First-principles data

AgCuZn2 (P63/mmc) by DFT (LDA) → average DOS within approximately ±0.2 eV of the Fermi level 0.359 states/eV per atom
AlIn2B2As5 (Cm) by DFT (PBEsol) → v$_L$ (polycrystal) 5.157 km/s, transverse wave speed c$_T$ in a polycrystalline solid 2.937 km/s, Debye temperature from elastic wave velocities 355.9 K
Co$_4$Cu$_3$Ge$_2$ (P$\bar{3}$m1, No. 164) by DFT (r2SCAN) (remark: doubtful) → formation energy 0.07 eV per atom
ScSi (Pnma), on the lattice of TiSi by DFT (r2SCAN) → average DOS within approximately ±0.2 eV of the Fermi level 0.493 states/eV per atom